Compound; Symmetry; Theory; Result
yttrium monoxide (YO); R-3m; isotropic Eliashberg theory in r2SCAN; isotropic Eliashberg Tc 0.0 K
La₂Cu₂In; P4/mbm; r²SCAN; "Allen-Dynes logarithmic average frequency ωln calculated with the r2SCAN functional 8.0 meV; intrinsic London penetration depth 77 nm; clean-limit coherence length (r2SCAN) 139 nm; r2SCAN superconducting gap anisotropy on the Fermi surface 23 %; λep⟨(ħω)²⟩ with the r²SCAN functional 69 meV²"
Cu₂CdGeTe₂S₂; C2; r²SCAN; "lattice thermal conductivity along the a axis at 300 K from the Boltzmann transport equation with r2SCAN 3.75 W/(m K); b-axis lattice thermal conductivity at 300 K from the Boltzmann transport equation with r2SCAN 3.84 W/(m K); c-axis κ_lat at 300 K from first-principles Boltzmann transport (r²SCAN) 3.82 W/(m K); phonon mean free path at 50% cumulative lattice thermal conductivity at 300 K (BTE, r2SCAN) 119.8 nm; isotropic average of the lattice thermal conductivity tensor at 300 K without isotopic disorder (phonon Boltzmann equation, r2SCAN meta-GGA) 3.78 W/(m K); fractional four-phonon contribution to the inverse lifetime of heat-carrying phonons at 300 K from Boltzmann transport theory at the r2SCAN level 13.2 %"
MnCu₇; I4/mmm; r²SCAN; net magnetic moment μ 0.5 Bohr magnetons per atom
Nd₂BiO₂; I4/mmm; r2SCAN+rVV10; "spin polarization of the current (negative for minority spin) 0.00 %; RMS Fermi velocity vF,rms 11.07 10⁵ m/s; lowest Drude plasma frequency in any crystal direction 0.24 eV; ρ0λ 27.9 10⁻¹⁶ Ω m²; ρ0λ along the optimal transport axis 18.6 10⁻¹⁶ Ω m²; largest plasma energy ħω_p along any direction 5.40 eV"
barium manganate(V) (Ba₃Mn₂O₈); R-3m; r2SCAN+U; net magnetic moment μ 0.0 Bohr magnetons per atom
Rh₈Zn₃Si₅; Pm; r²SCAN; net magnetic moment μ 0.0 Bohr magnetons per atom
Be₂NOF₅; P2₁2₁2₁; r2SCAN+rVV10; calculated band gap Eg 4.0 eV